Computed values

[ωB97M-V without VV10//ωB97X-D3(BJ)] gaseous AsH(NH2), name: amidohydridoarsenic (remark: not checked against measurements): isotropic static electronic polarizability = 6.62 Å3
[ωB97M-V//ωB97X-D3(BJ)] the reactant complex of the gas-phase protolysis Rh(CH2CHCH2)3 + HCOOH → Rh(CH2CHCH2)2(HCOO) + CH3CHCH2, singlet (remark: not checked against measurements): relative enthalpy at 298 K (vs. separated reactants) = -31.8 kJ mol⁻¹
[PBEsol on HSE06 geometries] sinoite (disilicon dinitride oxide), N vacancy defect adjacent to an O-on-N antisite, charge -1, spin 1/2, about C1 symmetry, nucleus: Si with 1 O at 1.65 Å, 2 N at 1.75 to 1.77 Å and 1 Si at 2.25 Å, 2.25 Å from the atom with the most spin (remark: the isotropic part lacks core polarization): Si-29 contact hyperfine constant = 18.0 MHz, A_dip(²⁹Si) (A∥ = A_iso + 2A_dip) = -3.15 MHz
[ωB97M-V/C-PCM//B3LYP-D4] the aqueous cleavage of the Si-H bond of Si(SiH3)(OH)2-H (a cluster model of silicon) by HF2⁻, 3 further explicit waters, etchant at 1 mol/L, associative path (remark: this method missed its lab check): Gibbs free energy of activation ΔG‡ at 25 °C for the greatest climb from the reactants or any previously reached minimum = 49.7 kJ mol⁻¹, log10 k (Eyring, per bond, k in s⁻¹, 25 °C, 1 M etchant) = 4.1
[B2GP-PLYP-D3(BJ)//ωB97X-D3(BJ)] reaction YCl3(C2H4)(g) + e⁻ → YCl3⁻(g) + C2H4(g) (remark: not checked against measurements): 0 K thermochemical threshold energy = -0.66 eV
[r2SCAN ΔSCF on r2SCAN+rVV10 geometries] clean Mo(110) surface, O atom (in MoO2; bonded to Mo, and to 2 Mo of the surface) of the adsorbed product of the step MoO2Cl* → MoO2* + Cl* (earlier: MoO2Cl2 dissociates at its bond to Cl), coverage 0.89 per nm² (remark: not checked against measurements; the product may have lower forms): O 1s XPS chemical shift referenced to O bonded to Mo in the free MoO2Cl2 molecule after addition of the adsorbate-free surface's work function = -3.55 eV, O 1s initial-state shift vs. Mo-bound O in MoO2Cl2(g), adsorbate-free surface work function added = -0.50 eV, final-state component ΔE_final of the O 1s shift from O bonded to Mo in MoO2Cl2 gas, after addition of the work function of the surface without adsorbate = -3.05 eV
[rev-vdW-DF2] Mo(N(CH3)2)4(NH2) adsorbed on Mo/N-terminated β-Mo2N(001): nearest-neighbor distance from adsorbate Mo to surface Mo = 2.81 angstrom, closest N(ads)–Mo(surf) contact = 2.13 angstrom, longest intra-adsorbate Mo-N bond length = 2.54 angstrom, longest intra-adsorbate C-N bond length = 1.48 angstrom
[r²SCAN] O_i defect in amorphous In-Ga-Zn oxide, cation ratio In:Ga:Zn = 3:1:1, charge -2, as an oxide ion, with O bonded to Ga at 1.91 Å, Ga at 2.01 Å, In at 2.17 Å, In at 2.34 Å (remark: a learned potential made the glass): ω_max of the defect (harmonic, host fixed) = 611 cm-1, AIM charge q(O) of that atom = -1.32 e
[HSE06 ΔSCF on r2SCAN+rVV10 geometries] amorphous Al2O3 with 7.2 OH groups/nm², O atom (bonded to C, and to Al of the surface) of intact adsorbed butanal, coverage 0.90 per nm² (remark: not checked against measurements; one small patch, and a learned potential made the glass; the surface is metastable, as it has a lower form; less sure, as electrons probably drifted into a level that the hole pulls down): core-level O 1s binding-energy shift (relative to O bonded to C in gaseous butanal) = 0.60 eV
[LAK on r2SCAN geometries] amorphous In-Ga-Zn-O (In:Ga:Zn = 1:1:4), O atom (bonded to 4 Zn; 3.18 Å from the defect) at an O vacancy holding one H (charge +1; as H on metal; the missing O was bonded to 4 Zn; nearest metals Zn at 2.0 Å, Zn at 2.0 Å, Zn at 2.0 Å, Zn at 3.0 Å and Zn at 3.4 Å) (remark: such values missed their lab check; a learned potential made the glass): ¹⁷O quadrupolar coupling constant C_Q = -1.76 MHz
[rev-vdW-DF2//PBE0-D3(BJ)] gas-phase reaction Ir(MeCp)(chd) → IrH(chd) + cyclo[C(CH2)CHCHCHCH], chd: 1,3-cyclohexadiene (remark: the same calculation in ωB97M-V missed its lab check on main-group barriers; the saddle lies below the separated products; a bond opens before this saddle, over an unknown barrier): activation enthalpy ΔH‡ at 298 K, one step = 169.4 kJ mol⁻¹
[r2SCAN+rVV10] free-standing (0001) film of 6 cation layers cut from layered hexagonal (P63/mmc) ZnO, indexed on a 3.4 × 3.4 × 4.4 Å cell, bare (remark: not checked against measurements): mean cation q_Bader (cation layer 1 from the surface, two-face average) = 1.27 e, mean cation q_Bader (cation layer 2 from the surface, two-face average) = 1.29 e, mean cation q_Bader (cation layer 3 from the surface, two-face average) = 1.29 e